{"formula": "Rb4AlGa3Si2Ge2", "sg": "Imm2", "case": "+0.8% uniaxial strain along [001]", "xc": "PET-MAD-S 1.6+D3(BJ) (machine-learned potential)", "minimum optical phonon frequency ω_min at the Γ point (imaginary modes negative) [cm⁻¹]": 48.89}
{"formula": "Mn1 Ti3", "sg": "Immm", "xc": "r2SCAN", "minimum optical phonon frequency ω_min at the Γ point (imaginary modes negative) [cm⁻¹]": 86.72}
{"formula": "As2 Ca1 Sr1 Zn1", "sg": "Cmc2_1", "case": "-0.8% isotropic strain within the (100) plane", "xc": "r2SCAN", "minimum optical phonon frequency ω_min at the Γ point (imaginary modes negative) [cm⁻¹]": 78.41}
{"formula": "Ba3 O9 Pb1 Zr2", "sg": "P-3m1", "case": "-0.75% isotropic strain within the (0001) plane", "xc": "PBEsol", "minimum optical phonon frequency ω_min at the Γ point (imaginary modes negative) [cm⁻¹]": 19.40, "average high-frequency dielectric constant": 5.075, "directionally averaged long-wavelength refractive index": 2.253, "optical birefringence (extraordinary minus ordinary)": 0.007}
{"formula": "Mg3 O8 Si2 Zn1", "sg": "R-3m", "xc": "PBEsol", "minimum optical phonon frequency ω_min at the Γ point (imaginary modes negative) [cm⁻¹]": 136.6, "average high-frequency dielectric constant": 3.346, "directionally averaged long-wavelength refractive index": 1.829, "optical birefringence (extraordinary minus ordinary)": -0.032}
{"formula": "1T-PdS2", "sg": "P-3m1", "xc": "rVV10", "minimum optical phonon frequency ω_min at the Γ point (imaginary modes negative) [cm⁻¹]": 225.0}
{"formula": "I6 K2 Te1", "sg": "Fm-3m", "xc": "PET-MAD-S 1.6 (machine-learned potential)", "minimum optical phonon frequency ω_min at the Γ point (imaginary modes negative) [cm⁻¹]": -36.35}
{"formula": "Cu1 Sn2", "sg": "I4/mcm", "case": "constrained to the AgSn2 lattice", "xc": "PET-OMAD-S (machine-learned potential)", "minimum optical phonon frequency ω_min at the Γ point (imaginary modes negative) [cm⁻¹]": 48.29}
{"formula": "Mo2 P4 Ta1 Zr1", "sg": "Pmm2", "xc": "HSE06", "minimum optical phonon frequency ω_min at the Γ point (imaginary modes negative) [cm⁻¹]": 118.8}
{"formula": "Cl2 O2 Sr2 Zn1", "sg": "I4/mmm", "xc": "SevenNet-l3i5 (machine-learned potential)", "minimum optical phonon frequency ω_min at the Γ point (imaginary modes negative) [cm⁻¹]": 83.54}
{"formula": "Sn3Ge2Pb", "sg": "I-4m2", "xc": "SevenNet-0 (machine-learned potential)", "minimum optical phonon frequency ω_min at the Γ point (imaginary modes negative) [cm⁻¹]": 28.52}
{"formula": "Cd2HfO4", "sg": "C2/m", "case": "+1.5% biaxial strain in the (001) plane", "xc": "HSE06", "minimum optical phonon frequency ω_min at the Γ point (imaginary modes negative) [cm⁻¹]": 67.52}